Relaxed structures from a DFT study of Se on Si's site at the perfect 60° dislocation in Si (Fd-3m)

They can include metastable forms and reference structures, such as a clean host or a free molecule. Learned potentials proposed many of the starting structures, and made any amorphous part.

The defect in the dipole's cell (SeSi575), relaxed in r2SCAN:
576
Lattice="18.2425 -18.9558 -1.0481 21.6862 18.9558 0.6063 0 0 15.3992" pbc="T T T"
Si 23.826 -0.387 -0.173
Si 25.991 0.42 -0.173
Si 17.629 -2.76 -0.056
Si 19.83 -16.199 0.006
Si 22.112 -15.396 0.021
Si 15.478 -3.597 0.009
Si 22.118 -3.548 -0.024
Si 24.334 -2.732 0.005
Si 15.495 -15.435 0.062
Si 15.647 -13.083 0.13
Si 22.28 -13.03 0.071
Si 24.551 -12.268 0.113
Si 17.852 -12.247 0.086
Si 17.897 -9.888 0.106
Si 24.597 -9.874 0.112
Si 20.108 -9.079 0.083
Si 13.5 -6.832 0.144
Si 20.056 -6.715 0.054
Si 26.845 -6.653 0.131
Si 15.643 -5.95 0.087
Si 22.27 -5.916 0.055
Si 11.293 -3.18 0.143
Si 13.545 -9.15 0.171
Si 26.852 -9.077 0.173
Si 29.097 -5.77 0.195
Si 29.1 -3.318 0.152
Si 11.344 -9.879 0.338
Si 10.887 -0.931 0.33
Si 31.536 -2.643 0.352
Si 32.234 -0.334 0.445
Si 9.124 -6.143 0.479
Si 38.795 -0.428 0.508
Si 34.51 0.392 0.514
Si 6.907 -6.78 0.599
Si 9.137 -3.856 0.586
Si 34.961 2.726 0.723
Si 4.976 -2.74 0.753
Si 30.819 3.858 0.858
Si 33.041 6.771 0.872
Si 5.425 -0.405 0.966
Si 7.701 0.313 1.037
Si 1.139 0.418 0.97
Si 30.823 6.14 1.006
Si 8.399 2.62 1.133
Si 28.596 9.868 1.137
Si 29.05 0.856 1.161
Si 10.84 3.288 1.343
Si 10.841 5.741 1.299
Si 26.421 6.81 1.349
Si 13.084 9.055 1.318
Si 26.396 9.139 1.293
Si 24.29 13.074 1.345
Si 28.72 3.107 1.404
Si 17.671 5.91 1.432
Si 24.276 5.938 1.386
Si 13.092 6.63 1.362
Si 19.881 6.71 1.429
Si 19.828 9.073 1.397
Si 15.338 9.857 1.374
Si 22.037 9.883 1.372
Si 15.385 12.25 1.372
Si 22.085 12.242 1.391
Si 17.655 13.016 1.41
Si 24.443 15.426 1.414
Si 15.622 2.723 1.498
Si 22.289 2.738 1.54
Si 17.83 3.546 1.516
Si 24.435 3.59 1.503
Si 17.824 15.382 1.46
Si 20.103 16.188 1.471
Si 13.975 -0.459 1.676
Si 20.54 -0.415 1.733
Si 16.114 0.387 1.667
Si 22.717 0.405 1.747
Si 27.18 -0.328 1.777
Si 18.766 -15.396 1.943
Si 18.759 -3.567 1.885
Si 14.375 -2.809 1.928
Si 20.945 -2.76 1.879
Si 16.533 -16.242 1.965
Si 18.939 -13.037 2
Si 21.175 -12.233 1.997
Si 21.225 -9.867 2.008
Si 16.8 -9.097 2.035
Si 23.462 -9.078 2.027
Si 16.74 -6.744 2.012
Si 23.424 -6.699 1.992
Si 18.925 -5.927 1.971
Si 25.66 -5.891 2.035
Si 12.361 -3.906 2.047
Si 25.551 -3.508 1.959
Si 27.796 -2.632 2.02
Si 14.586 -12.264 2.063
Si 14.615 -9.927 2.092
Si 27.975 -9.926 2.116
Si 30.228 -6.63 2.144
Si 12.435 -6.188 2.122
Si 32.514 -5.888 2.245
Si 10.24 -9.161 2.302
Si 32.639 -3.503 2.284
Si 34.98 -2.768 2.345
Si 31.182 0.703 2.275
Si 10.228 -6.86 2.364
Si 35.507 -0.441 2.434
Si 5.857 -5.959 2.548
Si 8.117 -2.95 2.546
Si 37.77 0.38 2.451
Si 5.928 -3.631 2.644
Si 33.956 3.612 2.658
Si 10.841 -0.898 2.776
Si 31.741 2.937 2.752
Si 34.064 5.942 2.771
Si 2.183 -0.394 2.895
Si 4.469 0.412 2.935
Si 8.562 -0.667 2.957
Si 4.956 2.747 2.993
Si 29.722 6.836 2.978
Si 29.699 9.139 3.034
Si 7.3 3.467 3.06
Si 7.422 5.857 3.095
Si 27.558 6.058 3.243
Si 9.709 6.596 3.201
Si 11.961 9.895 3.226
Si 25.302 9.933 3.22
Si 12.148 2.622 3.324
Si 14.283 5.873 3.308
Si 16.516 6.688 3.345
Si 23.18 6.731 3.318
Si 16.476 9.067 3.308
Si 23.128 9.086 3.288
Si 18.712 9.858 3.322
Si 18.764 12.225 3.332
Si 25.337 12.263 3.251
Si 21.001 13.031 3.326
Si 25.547 2.78 3.423
Si 14.395 3.491 3.387
Si 27.62 3.735 3.373
Si 20.998 5.916 3.36
Si 21.176 15.391 3.385
Si 23.417 16.227 3.367
Si 12.687 0.303 3.503
Si 18.988 2.745 3.464
Si 21.169 3.559 3.451
Si 17.223 -0.425 3.634
Si 19.387 0.4 3.629
Si 23.921 -0.401 3.692
Si 26.089 0.475 3.697
Si 22.112 -3.557 3.824
Si 17.637 -2.767 3.8
Si 19.832 -16.196 3.856
Si 15.471 -15.434 3.893
Si 22.109 -15.388 3.869
Si 22.278 -13.025 3.92
Si 17.849 -12.251 3.933
Si 20.105 -9.083 3.931
Si 20.053 -6.719 3.9
Si 15.642 -5.956 3.942
Si 22.267 -5.923 3.904
Si 15.489 -3.602 3.854
Si 11.216 -2.999 3.857
Si 24.33 -2.746 3.851
Si 15.64 -13.08 3.968
Si 24.549 -12.264 3.96
Si 17.893 -9.891 3.953
Si 24.596 -9.873 3.96
Si 26.851 -9.08 4.022
Si 13.513 -6.872 4.048
Si 26.842 -6.658 3.98
Si 29.092 -5.775 4.042
Si 29.087 -3.328 3.997
Si 13.548 -9.183 4.051
Si 11.342 -9.904 4.194
Si 31.505 -2.651 4.191
Si 32.07 -0.316 4.216
Si 9.133 -6.094 4.317
Si 34.412 0.403 4.322
Si 6.918 -6.75 4.442
Si 9.129 -3.795 4.411
Si 38.806 -0.435 4.361
Si 5.002 -2.743 4.618
Si 34.925 2.729 4.551
Si 33.024 6.743 4.733
Si 1.128 0.424 4.814
Si 30.804 3.786 4.767
Si 5.526 -0.418 4.856
Si 30.809 6.084 4.861
Si 7.872 0.291 4.974
Si 8.432 2.626 4.994
Si 28.597 9.897 4.981
Si 26.419 6.861 5.13
Si 26.392 9.173 5.122
Si 10.856 3.295 5.202
Si 10.847 5.744 5.154
Si 24.292 5.944 5.234
Si 13.096 6.631 5.214
Si 13.086 9.054 5.17
Si 19.829 9.072 5.248
Si 15.339 9.854 5.226
Si 22.04 9.882 5.221
Si 15.387 12.245 5.224
Si 22.087 12.242 5.241
Si 24.297 13.068 5.202
Si 15.61 2.722 5.346
Si 28.724 2.979 5.317
Si 24.443 3.59 5.333
Si 17.669 5.906 5.284
Si 19.881 6.708 5.282
Si 17.656 13.011 5.26
Si 17.827 15.374 5.309
Si 24.459 15.423 5.275
Si 20.103 16.185 5.319
Si 22.298 2.749 5.386
Si 17.825 3.539 5.368
Si 13.843 -0.504 5.499
Si 16.011 0.375 5.502
Si 20.55 -0.417 5.564
Si 22.714 0.407 5.559
Si 18.763 -3.572 5.738
Si 20.946 -2.762 5.727
Si 27.249 -0.329 5.691
Si 16.517 -16.237 5.802
Si 18.758 -15.399 5.788
Si 18.934 -13.041 5.849
Si 21.172 -12.237 5.847
Si 23.419 -6.706 5.843
Si 18.932 -5.929 5.822
Si 12.29 -3.737 5.811
Si 25.543 -3.514 5.808
Si 14.378 -2.812 5.766
Si 14.604 -12.278 5.919
Si 21.221 -9.87 5.858
Si 16.806 -9.096 5.886
Si 23.459 -9.084 5.877
Si 16.748 -6.741 5.863
Si 12.387 -6.062 5.938
Si 25.654 -5.896 5.884
Si 27.79 -2.648 5.87
Si 14.634 -9.952 5.953
Si 27.975 -9.922 5.967
Si 30.229 -6.623 5.993
Si 10.242 -9.143 6.141
Si 32.513 -5.879 6.09
Si 32.639 -3.489 6.124
Si 10.22 -6.84 6.203
Si 34.979 -2.762 6.186
Si 35.469 -0.429 6.243
Si 31.375 0.648 6.226
Si 37.752 0.383 6.281
Si 5.875 -5.951 6.404
Si 8.179 -2.948 6.421
Si 29.096 0.877 6.405
Si 5.972 -3.62 6.51
Si 34.01 3.618 6.529
Si 31.821 2.931 6.627
Si 34.083 5.945 6.624
Si 2.163 -0.392 6.725
Si 4.429 0.424 6.745
Si 4.955 2.752 6.834
Si 29.71 6.854 6.809
Si 8.764 -0.723 6.915
Si 7.299 3.482 6.901
Si 7.421 5.867 6.94
Si 29.702 9.154 6.871
Si 9.709 6.603 7.05
Si 27.568 3.892 7.127
Si 27.506 6.175 7.051
Si 23.135 9.092 7.137
Si 11.962 9.9 7.076
Si 25.317 9.922 7.077
Si 25.353 12.258 7.108
Si 12.152 2.591 7.184
Si 14.393 3.48 7.242
Si 14.281 5.865 7.161
Si 21.01 5.917 7.209
Si 16.514 6.684 7.196
Si 23.192 6.739 7.161
Si 16.475 9.063 7.159
Si 18.711 9.857 7.172
Si 18.761 12.223 7.182
Si 20.997 13.029 7.174
Si 21.169 15.388 7.233
Si 23.404 16.228 7.209
Si 18.996 2.746 7.314
Si 25.558 2.791 7.257
Si 21.179 3.558 7.301
Si 12.752 0.277 7.429
Si 17.222 -0.42 7.451
Si 23.823 -0.404 7.526
Si 19.399 0.399 7.46
Si 25.961 0.442 7.516
Si 17.629 -2.761 7.643
Si 19.829 -16.199 7.704
Si 22.111 -15.397 7.719
Si 15.478 -3.597 7.708
Si 22.108 -3.56 7.674
Si 24.317 -2.741 7.696
Si 15.5 -15.436 7.758
Si 15.649 -13.085 7.828
Si 22.279 -13.03 7.77
Si 24.551 -12.268 7.813
Si 17.852 -12.249 7.785
Si 17.895 -9.89 7.805
Si 24.597 -9.875 7.812
Si 20.106 -9.083 7.783
Si 13.501 -6.832 7.843
Si 20.051 -6.721 7.754
Si 26.844 -6.652 7.83
Si 15.643 -5.949 7.787
Si 22.263 -5.925 7.755
Si 29.098 -3.31 7.849
Si 11.295 -3.178 7.843
Si 13.546 -9.15 7.871
Si 26.852 -9.077 7.873
Si 29.095 -5.764 7.892
Si 11.346 -9.88 8.036
Si 31.537 -2.643 8.049
Si 10.888 -0.929 8.03
Si 32.24 -0.337 8.142
Si 9.125 -6.139 8.178
Si 38.795 -0.428 8.207
Si 34.513 0.389 8.211
Si 6.908 -6.776 8.299
Si 9.138 -3.853 8.286
Si 34.97 2.723 8.415
Si 4.977 -2.74 8.453
Si 30.8 3.846 8.585
Si 33.036 6.77 8.571
Si 5.425 -0.406 8.666
Si 7.701 0.312 8.737
Si 1.139 0.417 8.669
Si 30.82 6.13 8.688
Si 8.399 2.62 8.834
Si 28.594 9.874 8.832
Si 29.051 0.912 8.855
Si 28.648 3.161 9.031
Si 10.84 3.287 9.044
Si 10.841 5.74 8.999
Si 26.426 6.835 9.016
Si 13.085 9.054 9.019
Si 26.393 9.15 8.996
Si 24.292 13.072 9.044
Si 17.675 5.911 9.132
Si 24.289 5.946 9.085
Si 13.092 6.63 9.063
Si 19.884 6.713 9.126
Si 19.83 9.075 9.096
Si 15.338 9.857 9.074
Si 22.039 9.887 9.066
Si 22.085 12.244 9.088
Si 15.386 12.25 9.072
Si 17.656 13.017 9.109
Si 24.444 15.424 9.115
Si 15.626 2.723 9.2
Si 22.308 2.749 9.241
Si 17.836 3.546 9.219
Si 24.452 3.596 9.17
Si 17.824 15.383 9.158
Si 20.104 16.188 9.17
Si 13.976 -0.458 9.377
Si 20.544 -0.412 9.434
Si 16.116 0.387 9.368
Si 22.721 0.41 9.443
Si 27.189 -0.295 9.46
Si 18.768 -15.396 9.642
Si 18.759 -3.566 9.585
Si 14.377 -2.808 9.628
Si 20.944 -2.759 9.577
Si 16.536 -16.243 9.663
Si 18.939 -13.037 9.699
Si 21.175 -12.233 9.696
Si 21.225 -9.866 9.707
Si 16.801 -9.097 9.735
Si 23.462 -9.078 9.727
Si 16.741 -6.743 9.713
Si 23.423 -6.698 9.691
Si 18.925 -5.926 9.671
Si 25.657 -5.883 9.731
Si 12.362 -3.905 9.747
Si 25.547 -3.498 9.654
Si 27.788 -2.61 9.71
Si 14.59 -12.263 9.762
Si 14.617 -9.926 9.792
Si 27.974 -9.924 9.816
Si 30.228 -6.625 9.841
Si 12.436 -6.188 9.821
Si 32.514 -5.887 9.945
Si 10.241 -9.16 9.998
Si 32.638 -3.502 9.982
Si 34.98 -2.768 10.044
Si 31.177 0.701 9.961
Si 10.229 -6.859 10.063
Si 35.508 -0.441 10.132
Si 5.858 -5.957 10.248
Si 8.117 -2.949 10.246
Si 37.771 0.379 10.151
Si 5.928 -3.629 10.346
Si 31.785 2.922 10.427
Si 33.986 3.609 10.357
Si 10.841 -0.898 10.476
Si 34.07 5.939 10.463
Si 2.182 -0.394 10.595
Si 4.468 0.412 10.635
Si 8.562 -0.666 10.658
Si 4.954 2.747 10.693
Si 29.721 6.838 10.658
Si 29.7 9.14 10.726
Si 7.299 3.468 10.76
Si 7.422 5.858 10.795
Si 27.551 6.076 10.917
Si 9.709 6.597 10.9
Si 11.96 9.898 10.924
Si 25.302 9.939 10.919
Si 12.148 2.622 11.024
Si 27.617 3.757 11.046
Si 14.284 5.873 11.008
Si 16.517 6.689 11.044
Si 23.18 6.745 11.002
Si 16.477 9.068 11.008
Si 23.127 9.096 10.985
Si 18.713 9.86 11.021
Si 18.764 12.226 11.031
Si 25.337 12.267 10.957
Si 21.001 13.032 11.025
Si 25.55 2.796 11.104
Si 14.396 3.49 11.087
Si 21.184 3.568 11.148
Si 21.002 5.923 11.057
Si 21.176 15.391 11.085
Si 23.417 16.226 11.068
Si 12.688 0.303 11.204
Si 19.001 2.749 11.167
Si 17.226 -0.422 11.335
Si 19.391 0.403 11.33
Si 23.934 -0.388 11.39
Si 26.102 0.492 11.39
Si 22.115 -3.55 11.523
Si 17.638 -2.766 11.501
Si 19.831 -16.195 11.557
Si 15.484 -15.435 11.596
Si 22.108 -15.388 11.57
Si 22.279 -13.024 11.62
Si 17.851 -12.25 11.633
Si 20.107 -9.081 11.631
Si 20.055 -6.716 11.6
Si 15.642 -5.957 11.643
Si 22.268 -5.918 11.603
Si 15.49 -3.602 11.554
Si 11.216 -2.999 11.557
Si 24.332 -2.736 11.55
Si 15.643 -13.08 11.667
Si 24.549 -12.262 11.66
Si 17.896 -9.889 11.653
Si 24.596 -9.871 11.66
Si 26.851 -9.076 11.721
Si 13.513 -6.874 11.748
Si 26.841 -6.651 11.678
Si 29.09 -5.766 11.738
Si 29.084 -3.315 11.69
Si 13.548 -9.185 11.75
Si 11.34 -9.909 11.889
Si 31.505 -2.647 11.89
Si 32.067 -0.312 11.904
Si 9.133 -6.095 12.015
Si 34.412 0.402 12.021
Si 6.918 -6.75 12.141
Si 9.129 -3.796 12.111
Si 38.806 -0.435 12.063
Si 5.002 -2.742 12.319
Si 34.944 2.725 12.251
Si 30.846 3.776 12.438
Si 33.029 6.737 12.426
Si 1.127 0.424 12.514
Si 30.811 6.076 12.533
Si 5.526 -0.417 12.557
Si 7.871 0.292 12.674
Si 8.431 2.627 12.694
Si 28.599 9.896 12.674
Si 26.408 6.861 12.8
Si 26.394 9.179 12.828
Si 28.784 2.873 12.875
Si 10.855 3.295 12.902
Si 10.847 5.745 12.853
Si 24.278 5.963 12.927
Si 13.095 6.632 12.913
Si 13.086 9.056 12.868
Si 19.828 9.074 12.948
Si 15.339 9.856 12.925
Si 22.038 9.884 12.92
Si 15.387 12.247 12.924
Si 22.086 12.244 12.942
Si 24.296 13.07 12.905
Si 15.611 2.722 13.045
Si 24.452 3.619 13.005
Si 17.669 5.907 12.983
Si 19.88 6.711 12.978
Si 17.656 13.012 12.96
Si 17.826 15.375 13.009
Si 24.458 15.425 12.978
Si 20.103 16.185 13.02
Si 22.309 2.756 13.091
Si 17.827 3.54 13.067
Si 13.842 -0.505 13.199
Si 16.01 0.374 13.202
Si 20.559 -0.409 13.265
Si 22.725 0.418 13.258
Si 18.767 -3.567 13.439
Si 20.952 -2.755 13.428
Si 27.248 -0.337 13.378
Si 16.52 -16.237 13.508
Si 18.759 -15.398 13.492
Si 18.935 -13.039 13.55
Si 21.173 -12.235 13.548
Si 23.421 -6.701 13.542
Si 18.935 -5.925 13.521
Si 12.287 -3.742 13.51
Si 25.545 -3.508 13.508
Si 14.376 -2.815 13.465
Si 14.606 -12.277 13.618
Si 21.223 -9.868 13.558
Si 16.807 -9.094 13.586
Si 23.461 -9.081 13.577
Si 16.75 -6.739 13.563
Si 12.384 -6.069 13.637
Si 25.655 -5.89 13.585
Si 27.794 -2.65 13.575
Si 14.635 -9.951 13.652
Si 27.975 -9.919 13.665
Si 30.228 -6.62 13.69
Si 10.239 -9.154 13.839
Si 32.513 -5.877 13.79
Si 32.638 -3.486 13.823
Si 10.214 -6.848 13.902
Si 34.979 -2.762 13.887
Si 35.467 -0.428 13.944
Si 31.38 0.651 13.921
Si 37.751 0.384 13.983
Si 5.874 -5.952 14.103
Si 8.178 -2.948 14.12
Si 29.094 0.859 14.122
Si 5.971 -3.62 14.21
Si 34.023 3.618 14.224
Si 31.835 2.929 14.314
Si 34.084 5.945 14.322
Si 2.163 -0.39 14.425
Si 4.429 0.425 14.445
Si 4.955 2.752 14.534
Si 29.744 6.836 14.499
Si 8.763 -0.724 14.615
Si 7.299 3.483 14.601
Si 7.421 5.868 14.64
Si 29.691 9.148 14.568
Si 27.509 6.286 14.749
Si 9.709 6.604 14.749
Se 27.553 3.879 14.827
Si 23.131 9.094 14.839
Si 11.961 9.902 14.774
Si 25.315 9.919 14.78
Si 25.353 12.258 14.81
Si 12.15 2.59 14.882
Si 14.392 3.48 14.939
Si 14.28 5.865 14.86
Si 21.004 5.918 14.908
Si 16.513 6.684 14.895
Si 23.184 6.741 14.861
Si 16.474 9.063 14.858
Si 18.709 9.856 14.872
Si 18.76 12.222 14.883
Si 20.996 13.028 14.876
Si 21.168 15.387 14.934
Si 23.402 16.23 14.91
Si 18.995 2.747 15.012
Si 25.427 2.724 14.964
Si 21.177 3.56 14.998
Si 17.223 -0.419 15.15
Si 12.75 0.276 15.127
Si 19.4 0.401 15.159
